Calculated properties

U2PN2 in P-3m1, No. 164, (11-20) slab, t_film = 5.6 Å / PBEsol / net spin moment: 0.49 μB/atom
Co4Pt6Ni2CuAu3 in P1, No. 1 / PBEsol / net spin moment: 0.63 μB/atom
RbFeS2 in C2/c, No. 15, (001) slab, t_film = 9.5 Å / PBEsol / net spin moment: 0.50 μB/atom
ScFeAl2 in P4/mmm, No. 123 / rMS-RPBEl / net spin moment: 0.69 μB/atom
MnNiF6 in R-3, (11-20) surface, 4.9 Å film / r2SCAN+rVV10 / net spin moment: 0.62 μB/atom
PrCoGe3 in I4mm, No. 107 / r²SCAN / net spin moment: 0.43 μB/atom
HfAu2Zn, (110)-oriented film, t ≈ 9 Å, outermost Hf atoms replaced with Mn / PBEsol / net spin moment: 0.57 μB/atom
BaCoGe in P4/nmm, No. 129, (100) slab, t_film = 14.0 Å / PBEsol / net spin moment: 0.02 μB/atom
Ti2SnN, (11-20)-oriented film, ≈8-Å-thick layer with the outermost Sn substituted by Si, indices in the ordered crystal's lattice basis / r²SCAN / net spin moment: 0.09 μB/atom
caesium silver iron chloride double perovskite / r²SCAN (remark: not the ground state) / net spin moment: 0.50 μB/atom
Fe3Pt in I4/mmm, No. 139, (100) slab, t_film = 9.1 Å / LDA / net spin moment: 2.07 μB/atom
Ni3RuCo4Si3Ge in Pm, No. 6 / PBEsol / net spin moment: 0.04 μB/atom
MnFe4 in R-3m, (0001) surface, 4.0 Å film / WC / net spin moment: 2.27 μB/atom
Fe2Co5Ge in Pbam, No. 55, (100) slab, t_film = 4.9 Å / PBEsol / net spin moment: 1.54 μB/atom
MnFe3Au8Zn4 in Pm-3m, No. 221 / PBEsol / net spin moment: 0.78 μB/atom
Ni3Cu4 in C2/m, No. 12, (001) slab, t_film = 10.4 Å / PBEsol / net spin moment: 0.11 μB/atom
MnCo3B2 in Fmm2, No. 42 / mBEEF / net spin moment: 1.06 μB/atom
Rh4Co5 in I4/mmm, No. 139 / HSE06 / net spin moment: 1.60 μB/atom
BaAgCrTe3 in P21/m / PBEsol / net spin moment: 0.50 μB/atom
CrIr5RhPd in P4/mmm, No. 123 / PBEsol (remark: doubtful) / net spin moment: 0.04 μB/atom
dicesium plutonyl tetrachloride (Cs2PuO2Cl4) in C2/m, No. 12 / HSE06 / net spin moment: 0.22 μB/atom
Rh4CoAl5 in P4/mmm, No. 123, (101) slab, t_film = 11.6 Å / BLYP / net spin moment: 0.00 μB/atom
Ca2CuFeO3Se in P4/nmm, No. 129, (100) slab, t_film = 5.7 Å / PBEsol / net spin moment: 0.52 μB/atom
rock-salt neodymium(III) nitride / PBEsol / net spin moment: 1.48 μB/atom; vs measured: saturation moment per atom = 1.55 μB (NaCl type, 0 K)
L12 MnPd3 in Pm-3m, No. 221, (111) slab, t_film = 11.1 Å / PBEsol / net spin moment: 1.15 μB/atom
RbIrPoO6 in P312, No. 149, (11-20) slab, t_film = 5.5 Å / r²SCAN (remark: doubtful) / net spin moment: 0.00 μB/atom
Rh2Pd3, (0001)-oriented film, slab thickness ca. 11 Å, Miller indices {111} in the underlying cubic lattice, Co substitution at the outermost Rh positions / MS1 (remark: doubtful: the cell isn't fully relaxed) / net spin moment: 1.02 μB/atom
K2NiO2 in I4/mmm, No. 139, (110) slab, t_film = 11.1 Å / r2SCAN+rVV10 / net spin moment: 0.40 μB/atom
melilite-type Ba2CuGe2O7, (100) slab, t_film = 12.7 Å / SOGGA / net spin moment: 0.08 μB/atom
HfVS2TeSe, sheet / r2SCAN+rVV10 / net spin moment: 0.20 μB/atom
CoCu2Al2 in I4mm, No. 107, (110) slab, t_film = 8.4 Å / PBEsol / net spin moment: 0.00 μB/atom
FeCo4Ge in C2/m, No. 12 / HSE06 / net spin moment: 1.70 μB/atom